Formula; Symmetry; Functional; Result
CrSnSbO6; P4_2nm, #102; r2SCAN+U; "average phonon frequency of the Cr atoms 319 1/cm; average phonon frequency of the Sn atoms 216 1/cm; average phonon frequency of the Sb atoms 243 1/cm; average phonon frequency of the O atoms 486 1/cm"
Ho2CdS4; Fd-3m; r2SCAN+rVV10; "average phonon frequency of the Ho atoms 107 1/cm; average phonon frequency of the Cd atoms 100 1/cm; average phonon frequency of the S atoms 240 1/cm"
WMo3Te2Se6; P-6m2, #187; r2SCAN+rVV10; "average phonon frequency of the W atoms 161 1/cm; average phonon frequency of the Mo atoms 222 1/cm; average phonon frequency of the Te atoms 145 1/cm; average phonon frequency of the Se atoms 189 1/cm"
Rb2(OH)Br; P2_1/m, #11; r2SCAN+rVV10; "average phonon frequency of the Rb atoms 78 1/cm; average phonon frequency of the O atoms 273 1/cm; average phonon frequency of the H atoms 1542 1/cm; average phonon frequency of the Br atoms 75 1/cm"
tetragonal PbTiO3; -; r²SCAN; "average phonon frequency of the Pb atoms 79 1/cm; average phonon frequency of the Ti atoms 325 1/cm; average phonon frequency of the O atoms 383 1/cm"
Sr2Cu(HSeO3)2(SeO3)2; P-1, #2; r²SCAN; "average phonon frequency of the Sr atoms 129 1/cm; average phonon frequency of the Cu atoms 213 1/cm; average phonon frequency of the H atoms 1662 1/cm; average phonon frequency of the Se atoms 250 1/cm; average phonon frequency of the O atoms 423 1/cm"
Rb2Mn3Se4; Ibam, #72; r2SCAN+rVV10; "average phonon frequency of the Rb atoms 70 1/cm; average phonon frequency of the Mn atoms 171 1/cm; average phonon frequency of the Se atoms 132 1/cm"
SnGe2Se3; P3m1; r2SCAN+rVV10; "average phonon frequency of the Sn atoms 91 1/cm; average phonon frequency of the Ge atoms 109 1/cm; average phonon frequency of the Se atoms 117 1/cm"
NaBaBi; P-62m; r2SCAN+rVV10; "average phonon frequency of the Na atoms 141 1/cm; average phonon frequency of the Ba atoms 74 1/cm; average phonon frequency of the Bi atoms 63 1/cm"
La6WO12; R-3, #148; r²SCAN; "average phonon frequency of the La atoms 139 1/cm; average phonon frequency of the W atoms 175 1/cm; average phonon frequency of the O atoms 369 1/cm"
NiSnO3; R-3, #148; r2SCAN+U; "average phonon frequency of the Ni atoms 215 1/cm; average phonon frequency of the Sn atoms 212 1/cm; average phonon frequency of the O atoms 460 1/cm"
perovskite KNiF3; Pm-3m; r2SCAN+U; "average phonon frequency of the K atoms 134 1/cm; average phonon frequency of the Ni atoms 242 1/cm; average phonon frequency of the F atoms 268 1/cm"